Simulation summary

Zr4FeAg (#124) by r2SCAN → maximum local spin magnetic moment μ_spin within a sphere 1.08 μ_B
CrVTe4 (#12) by r²SCAN+rVV10 → saturation magnetization 0.29 T, spin polarisation at the Fermi level 37 %
BaZrGe2O7 (#5) by r2SCAN → avg. Bader charge (Ba) 1.63 e, avg. Bader charge (Zr) 2.74 e, avg. Bader charge (Ge) 2.48 e, avg. Bader charge (O) -1.33 e
BaZn2In2 (#139) by r2SCAN → width of the hyperbolic region 0.00 eV, mean interband ε″ (800–2500 nm) 22